Computed values

KBiF6 (Ia-3), neutral Bi vacancy, 32-atom cell by GGA-PBE → mean outward shift of the defect site's first shell of neighbours -0.470 Å, largest shift of a host atom 1.263 Å